First-principles data

compound & system & method & remark & result \\
\hline
polar orthorhombic (Pca21) ZrO2 with La on 3.12% of the cation sites, Gd on 3.12% of the cation sites and compensating vacancies on 1.56% of the O sites & stress-free, one quasi-random Zr30LaGdO63 cell, uniform polarization reversal with oxygen crossing the cation planes, through Pbcm & r²SCAN+rVV10 & not checked against measurements & switching barrier E$_b$ 121.8 meV per formula unit; relative energy of the reversed state (initial state = 0, dopants not redistributed) -3.7 meV per formula unit; switched charge density along c divided by two (P$_s$) 65.0 μC cm⁻² \\
Mo at the fcc Rh Σ7 (321)[$\bar{1}$11] symmetric tilt GB & substitutional at the most compressed Rh site, one solute per 0.81 nm² & r²SCAN & this method missed its lab check & energy of the segregated solute minus that of the solute on a substitutional site in bulk Rh -0.02 eV \\